We ran phonons alone in PBEsol, at 300 K on NiAs-type PtSn and found that its mean free path of electrons at 300 K is 14.0 nm.

When Na2O2 (disodium peroxide) [P-62m] is calculated with the Bethe-Salpeter equation (on r²SCAN's bands), the binding energy of the lowest singlet exciton by the Bethe-Salpeter equation is 2.870 eV, the height of the first bright exciton above the lowest singlet is 2044 meV, the total oscillator strength of the first bright exciton is 0.38 per nm³ and the height of the lowest singlet exciton above the lowest triplet is 1116.6 meV.

We ran GGA-PBEsol on CaBeSi [P-6m2] and found that its logarithmic mean energy of the phonons that couple is 28.6 meV, its London penetration depth without defects is 64 nm, its coherence length without defects is 1422 nm and its product of λ and the phonons' mean square energy is 555 meV².

When RaAgTeF [P4/nmm] is calculated with r²SCAN+rVV10, the energy above competing phases is -56 meV/atom.